Formula; Symmetry; Case; Functional; Result
Zn₅YCd₂O₈; P1, no. 1; well-separated dopants; SevenNet-0+D3(BJ) (machine-learned potential); binding energy E_b of the defect pair (negative for attraction) 0.901 eV
ReMoS₄; Pm, no. 6; two-dimensional structure, 1 monolayer; r²SCAN+D3(BJ); cleavage energy E_cl 0.47 J/m²
ZrSSe; P3m1, no. 156; two-dimensional structure, 2L; rev-vdW-DF2; "average distance from each atom to its closest neighbor 2.609 Å; vertical height h between the lowest and highest atoms 9.053 Å; mean layer spacing 6.018 Å"
(100) CoLiAs surface; P4/nmm, no. 129; t_film = 7.5 Å; GGA-PBE; E_surf 1.08 J/m²